Simulation summary

Q: What does DFT-r2SCAN give for Ba2Y2S5 (space group #139)?
A: The net moment is 0.00 μB per atom.

Task: estimate the r2SCAN+rVV10 result for Mn2InTiTe5 (space group #1).
Answer: net moment 0.03 μB per atom

Task: estimate the DFT-r2SCAN result for NiCuSi2 (space group Cmcm).
Answer: net moment 0.00 μB per atom

Q: What does DFT-r2SCAN give for LuZrO3F (space group R-3m)?
A: The net moment is 0.00 μB per atom.

Q: What does DFT-r2SCAN give for ZnPtO2 (space group #156) (remark: the magnetic order is undecided)?
A: The net moment is 0.01 μB per atom.

Task: estimate the r2SCAN+U result for Ba2CuO3 (space group #71).
Answer: net moment 0.00 μB per atom

Task: estimate the DFT-r2SCAN result for LiMnSe2 (space group #141).
Answer: net moment 1.00 μB per atom

Q: What does r2SCAN+rVV10 give for Ga2TiS5 (space group #63)?
A: The net moment is 0.00 μB per atom.

Task: estimate the DFT-r2SCAN result for Mn2Co4Ga (space group #166).
Answer: net moment 1.81 μB per atom

Task: estimate the r2SCAN+U result for FeRhO3 (space group #194).
Answer: net moment 0.00 μB per atom

Q: What does DFT-r2SCAN give for Re4OsC (space group #25)?
A: The net moment is 0.00 μB per atom.

Task: estimate the DFT-r2SCAN result for CdHf2O5 (space group #63).
Answer: net moment 0.00 μB per atom

Q: What does DFT-r2SCAN give for K3Ca2Ni4Fe2O16 (space group P-3m1) (remark: the magnetic order is undecided)?
A: The net moment is 0.24 μB per atom.

Q: What does r2SCAN+U+rVV10 give for FeWCl6 (space group #51)?
A: The net moment is 0.00 μB per atom.

Q: What does r2SCAN+U give for CoScZrO5 (space group P4mm)?
A: The net moment is 0.00 μB per atom.

Q: What does DFT-r2SCAN give for Ag3PdGaO4 (space group #11) (remark: the magnetic order is undecided)?
A: The net moment is 0.01 μB per atom.

Task: estimate the r2SCAN+rVV10 result for Cs8AuTl3In5Ga3 (space group #173).
Answer: net moment 0.00 μB per atom

Task: estimate the DFT-r2SCAN result for MgHf2Ta2C2 (space group #194).
Answer: net moment 0.00 μB per atom

Task: estimate the r2SCAN+rVV10 result for Si3As2Se3 (space group P21).
Answer: net moment 0.00 μB per atom

Task: estimate the DFT (LDA) result for CoRhBi3 (space group #65).
Answer: net moment 0.00 μB per atom

Task: estimate the r2SCAN+rVV10 result for Na2ZnSn (space group #194).
Answer: net moment 0.00 μB per atom

Q: What does DFT-r2SCAN give for AlCO2N (space group #15)?
A: The net moment is 0.00 μB per atom.

Q: What does DFT-r2SCAN give for MnHfN (space group P21/m)?
A: The net moment is 0.00 μB per atom.

Task: estimate the DFT-r2SCAN result for In2WN4 (space group #148).
Answer: net moment 0.00 μB per atom

Q: What does DFT-r2SCAN give for MnO3 (space group #40)?
A: The net moment is 0.00 μB per atom.

Q: What does r2SCAN+rVV10 give for YAl3S6 (space group #141)?
A: The net moment is 0.00 μB per atom.

Q: What does DFT-r2SCAN give for Y4O5 (space group I4cm) (remark: the magnetic order is undecided)?
A: The net moment is 0.11 μB per atom.

Task: estimate the DFT-r2SCAN result for Cs3(TeO3)I (space group #143).
Answer: net moment 0.00 μB per atom

Task: estimate the DFT-r2SCAN result for In2SiO3 (space group Cmc21).
Answer: net moment 0.00 μB per atom

Q: What does DFT-r2SCAN give for defect chalcopyrite HgGa2S4 (space group #82)?
A: The net moment is 0.00 μB per atom.

Task: estimate the DFT-r2SCAN result for Zr5B3 (space group #166).
Answer: net moment 0.00 μB per atom

Task: estimate the DFT-r2SCAN result for CaSn2Se4F2 (space group #164).
Answer: net moment 0.00 μB per atom